Crystal  Space group  System  Method  Result
PZT 50/50 (Pb2ZrTiO6)  P4mm  +1.2% isotropic strain within the (001) plane  DFT-HSE06  computed minimum direct energy gap 3.286 eV
SrPbRu2O6  I-42m  +1% isotropic strain within the (001) plane  WC  net magnetic moment μ 0.33 μB/atom